DFT results

PBEsol run on ZnSnAsSb (R3m), neutral As-on-Sn antisite, 28-atom cell finished: density of states within about 0.4 eV of the Fermi level = 0.138 states/eV per atom
WC run on SbIn2As3 (P-6m2), neutral In-on-Sb antisite, 24-atom cell finished: density of states within about 0.4 eV of the Fermi level = 0.382 states/eV per atom
PBEsol run on ε-triiron nitride, C replacing N, 25% C substitution finished: density of states within about 0.4 eV of the Fermi level = 0.909 states/eV per atom, spin polarisation near the Fermi level = -32.24 %, net spin moment of the cell = 22.83 μB, largest spin moment on one atom = 1.933 μB
MS2 run on MoS8Sn3 (R-3m, #166) finished: density of states within about 0.4 eV of the Fermi level = 0.453 states/eV per atom
PW91 run on Co3Ge2SiTi3 (P3, #143), Ga replacing Ge (next to 6 Co and 3 Ti), sublattice concentration 1/6 finished: density of states within about 0.4 eV of the Fermi level = 0.729 states/eV per atom
BLYP run on CuSi2Zr (P4/nmm, #129), Hf replacing Zr, 12.5% Hf substitution finished: density of states within about 0.4 eV of the Fermi level = 0.422 states/eV per atom
r2SCAN run on C5Si4Ta (P3m1, #156), B replacing C (site 3 of 5), sublattice concentration 1/20 finished: density of states within about 0.4 eV of the Fermi level = 0.168 states/eV per atom
PBEsol run on O6TiY3 (P-62m, #189) finished: density of states within about 0.4 eV of the Fermi level = 0.404 states/eV per atom, spin polarisation near the Fermi level = 50.58 %, largest spin moment on one atom = 0.513 μB